DFT results

| Formula | Space group | Case | Functional | Result |
|---|---|---|---|---|
| HfZrN2 | C2/m | (010) surface, 4.8 Å film | r2SCAN meta-GGA | density of states within about 0.2 eV of the Fermi level 0.610 states/eV per atom |
| AuAlGa(110) slab | F4̄3m | film 8.5 angstroms in thickness | DFT (PBEsol) | computed band gap 0.00 eV |
| WMo₂(101̄0) slab | P3̄m1 | film 11.5 angstroms in thickness | DFT (PBE) | work function 4.04 eV |
| ZrS₂ (zirconium(IV) sulfide) | P6₃mc | 2D form, 1L | DFT (PBE) | computed smallest direct gap 1.681 eV |